Calculated properties

amorphous Si$_{3}$N$_{4}$ with 4.3 NH$_{2}$ and 4.3 NH per 100 Å² of surface, reaction N-H* + PH2(tBu) → N-PH2* + isobutane (PH2(tBu) = (tert-butyl)phosphine), 1.16 nm² periodic slab, gas held at 10 Pa
functional: transition-state theory on HSE06-D3(BJ)//r²SCAN+rVV10
remark: r2SCAN+rVV10 missed its lab check on sticking probabilities; its edge-sharing tetrahedra may be unusually reactive; one patch of a glass that a learned potential made; the slab has a lower form; with estimated vibrations
base-10 logarithm of the unimolecular rate constant from the adsorbed state in s⁻¹ at 250 °C: -15.4

amorphous SiO2 with 4.1 OH per nm², reaction [C2H3O2]* + HfCp(OMe)3 → OMe* + [C2H3O2]Hf(C5H5)(OMe)2 (HfCp(OMe)3 = (cyclopentadienyl)trimethoxohafnium) at a full inhibitor layer of acetic acid (bound by AcOH + OH* → C2H3O2* + H2O; 3.4 per nm²), 1.45 nm² cell, gas at 10 Pa
functional: transition-state theory on rev-vdW-DF2//r²SCAN+rVV10
remark: not checked against measurements; one patch of a glass that a learned potential made; the slab has a lower form; with estimated vibrations
base-10 logarithm of the unimolecular rate constant from the adsorbed state in s⁻¹ at 250 °C: 5.8